Calculated properties

| formula | space group | system | theory | remark | result |
|---|---|---|---|---|---|
| tetragonal TaP (tantalum phosphide) | I4₁md | unsupported (001) film with a thickness of 1.14 nm, made, 8-atomic-layer asymmetric slab, ordered F adsorption on the Ta-terminated top side at 9 × 10¹⁴ atoms/cm², 300 K, conduction along the low-conductance in-plane <100> axis | PBEsol on rescaled r2SCAN geometries | not checked against measurements | ballistic conductance per width 3.62 G₀/nm; ballistic conductance per cross-sectional area 0.247 ×10¹⁵ S/m²; ratio to the bulk's ballistic conductance per area 4.86; ratio to the bulk's conductivity (at the same constant relaxation time) 3.15 |
| trisilylamine adsorbed on Ge(100)-(2×1), with one OH and one H on each dimer, and every OH on the same side of the row | - | coverage 0.78 × 10¹⁴ cm⁻², molecular state | r2SCAN+rVV10 | not checked against measurements; at best metastable, as a reacted form is lower in r2SCAN+rVV10 | adsorption energy (negative if bound) -0.62 eV |
| monoclinic zirconia | P2₁/c | defect pair of a Ta dopant on a Zr site and a Ga dopant on a Zr site, charge +1, spin 1/2, about C1 symmetry, nucleus: Ta with 7 O at 1.95 to 2.26 Å, part of the defect, 4.1 Å from the atom with the most spin | HSE | a lower, rearranged state exists | net spin on the atom (in its Voronoi cell) 0.000 electrons |
| a-HfO₂ on monolayer WSe₂ | - | Se atom (bonded to 1 O at 1.72 Å and 3 W at 2.49 to 2.54 Å; 1.7 Å from the defect's centre; 1.4 Å into the monolayer WSe2 from the interface) at an O dangling bond (backed by one Hf) (charge +1; 0.3 Å into the amorphous HfO2 from the interface) in a stack | HSE06 ΔSCF on HSE06+D3(BJ) geometries | atoms' shifts narrowly missed their lab check; one small model of the interface; includes a wider rearrangement of the stack; atoms move off their sites | core-level Se 3d binding-energy shift (relative to the same atom without the defect) 2.22 eV |